DFT results

When ZrGeO4 [I41/a] is calculated with derived from HSE06, and from the study of self-trapping (r²SCAN+rVV10, with the carrier's self-interaction removed), with any spin-orbit correction, the calculated band gap (including any spin-orbit correction) minus the self-trapped hole level depth is 4.35 eV.